DFT results

## Ru2CoO6 (P-31m, trigonal)
r2SCAN+U results
average volume per atom: 10.7 Å^3/atom